First-principles data

Formula	Space group	Case	Method	Remark	Principal ¹³⁹La hyperfine value (smallest in size) [MHz]	Principal ¹³⁹La hyperfine value (middle in size) [MHz]	Principal ¹³⁹La hyperfine value (largest in size) [MHz]
hexagonal La2O3	P-3m1, trigonal	vacancy–vacancy defect pair (V_{La}–V_{O}), charge -2, spin 1/2, on the O site with 4 La at a mean 2.39 Å, about Cs symmetry, nucleus: La with 7 O at 2.35 to 2.71 Å, 3.95 Å from the atom with the most spin, mean of 2 alike	HSE06	the isotropic part lacks core polarization	12.0	12.1	13.0